r2SCAN+U predicts that tetragonal TiSnO3 has a modulus of rigidity of 41 GPa and an elastic modulus of 104 GPa.

r2SCAN gives Tb3AlBr3(100) surface (Pm-3m) (remark: on the Tb2AlBr side of (100), nearest to Al) a r2SCAN final-state (FS) energy of H2 split into neighbouring adsorbates of -0.95 eV.

r2SCAN predicts that Zr3Pd4P3(001) surface (Pnma) has a work function φ of 4.34 eV.

r2SCAN+rVV10 predicts that BaLa2SbTe2 (P-3m1) has a ΔE_f of -1.84 eV per atom.

r2SCAN+rVV10 gives Ag4Bi4O4S5(001) surface (I4/mmm) a work function φ of 6.53 eV.

r2SCAN predicts that Li3Zr12O8N8 (P2/m) has a theoretical density of 6.12 g/cm3, an energy relative to competing phases of 89 meV atom⁻¹, a cohesion energy of 6.75 eV per atom and a DOS(E_F) of 0.27 per eV per atom.

r2SCAN gives MgTaAl2 (P4/mmm) a ΔE_f of -0.11 eV per atom.

r2SCAN predicts that ScPd7 (Cmmm) has an atomic volume of 15.3 Å^3/atom.

r2SCAN predicts that TiB3O6 (P63cm) has a theoretical density of 2.47 g/cm3, an energy relative to competing phases of 40 meV atom⁻¹ and a cohesion energy of 6.71 eV per atom.

r2SCAN gives NaNiGa2Ge (I4mm) a magnetic moment per atom of 0.00 Bohr magnetons per atom.

r2SCAN+rVV10 predicts that the (110) surface of MgGeP2 (I-42d) has a surface energy σ of 0.94 J m⁻².

r2SCAN predicts that La2EuO2 (I4/mmm) has a modulus of rigidity of 21 GPa and an elastic modulus of 52 GPa.

HSE06+D3 predicts that BiHgF8 (P-1) has a computed bandgap energy of 2.68 eV.

r2SCAN gives La48Ni15N (Cm) (remark: the magnetic order is undecided) a magnetic moment per atom of 0.01 Bohr magnetons per atom.

r2SCAN gives Ta20N19(10-11) surface (R-3m) a work function φ of 5.21 eV.

r2SCAN predicts that Li4CuGa2SbS8(102) surface (P-42m) has a surface energy σ of 0.59 J m⁻².

r2SCAN+rVV10 predicts that Cu2HfI6 (Pc) has an energy of exfoliation of 12.3 meV Å⁻².

r2SCAN gives VPt2N (R3m) a bulk elastic modulus of 241 GPa.

r2SCANh predicts that AgIn8GaAl6O24 (P3m1) has an atomic volume of 11.1 Å^3/atom.

HSE06+D3 predicts that SrHfSe3 (Pnma) has a magnetic moment per atom of 0.00 Bohr magnetons per atom.

r2SCAN+U predicts that SrVSi2O6 (C2/c) has a ΔE_f of -3.06 eV per atom.

r2SCAN predicts that ordered ZnIn0.5Ga0.5AlSnN4 (Pc) has an electronic part of the relative permittivity at the r²SCAN level of 5.84.

r2SCAN gives YPtNbO6 (Pna21) a bulk elastic modulus of 184 GPa.

a learned potential (on structures that it relaxed and DFT didn't) gives Ca6Sc2O9 (P-31m) (ion: Cu, by: interstitial, directions: 1) a ML-potential diffusion barrier for interstitial copper along the most favourable path of 3.06 eV.

r2SCAN predicts that Mg2B3 (R-3m) has a modulus of rigidity of 88 GPa and an elastic modulus of 213 GPa.

HSE06+D3 gives PbPdO3 (R-3) an atomic volume of 14.9 Å^3/atom.

r2SCAN gives CaGe2O5 (Pbam) (gap: HSE06, wavelength: 589, thickness: 500) a computed Kane energy at the minimum direct band gap of 0.00 eV.

HSE06 predicts that BaSr4ZnBeTiN6 (P4/nmm) has a computed E_g^dir of 1.58 eV.

r2SCAN+rVV10 predicts that HgSnSe (Cmme) has a modulus of rigidity of 11 GPa and an elastic modulus of 30 GPa.

r2SCAN gives HfNbB4 (R-3m) an atomic volume of 9.9 Å^3/atom.

r2SCAN+U gives LiCuO2 (P21/c) a theoretical density of 4.69 g/cm3 and an energy relative to competing phases of 24 meV atom⁻¹.

r2SCAN gives Mn2Pd3Pb (Pmmm) a maximum local moment m_max of 4.17 Bohr magnetons, a spontaneous magnetization of 0.00 T, an absolute DOS spin polarization at E_F of 0.00 % and a FM stabilisation energy against the most favourable competing order of -86 meV per magnetic atom.